DFT results

When cubic Sr2RuAlO6 (Fm-3m, #225) ((001) biaxial strain, ε = +1%) is calculated with PBEsol (remark: not the ground state), the density of states within about 0.2 eV of the Fermi level is 0.316 states/eV per atom, the spin polarisation near the Fermi level is 10.75 %, the largest spin moment on one atom is 1.333 μB, the energy relative to the unstrained cell is 2.234 meV/atom and the mean in-plane stress, positive in tension is 3.162 GPa. When tetragonal MgCdGe2P4 (I-4, #82) is calculated with BEEF-vdW, the theoretical band gap is 1.21 eV.